Calculated properties

According to r²SCAN molecular dynamics, one impact of a neutral 15 eV Ar atom on silicon (100) (clean p(2×2) buckled-dimer starting surface, added chlorine coverage 10.2 nm⁻²) (normal-incidence trajectory, lateral offset 1.55 Å from Cl (0.7 Å below top) and 1.81 Å from Cl (1.9 Å below top), T = 0 K, depths from the top host atom (positive into the slab)) (remark: the total energy wasn't well conserved; one trajectory, not a mean) has a substrate kinetic energy E_k at 597.7 fs of 3.18 eV and a substrate kinetic energy E_k at 639.7 fs of 3.19 eV.